{"formula": "Ta6FeAl", "sg": "Pm-3", "xc": "DFT (r2SCAN)", "average Bader charge of Ta [e]": 0.12, "average Bader charge of Fe [e]": -0.82, "average Bader charge of Al [e]": 0.07}
{"formula": "Ca3 Mg1 P6 Pa2", "sg": "#12", "xc": "DFT (r2SCAN)", "enthalpy of formation [eV/atom]": -1.34}
{"formula": "Cs3ZrOF5", "sg": "I4mm", "xc": "DFT (r2SCAN)", "cell volume per atom [Å^3/atom]": 23.2}
{"formula": "Au3 F18 Sb2", "sg": "#14", "xc": "r2SCAN+rVV10 shifted to the HSE06 gap", "refractive index at 589 nm for light polarized almost perpendicular to the bc plane": 1.61, "index of refraction for b-polarized light (589 nm)": 1.81, "principal refractive index at 589 nm (axis inclined 8° to c)": 1.85}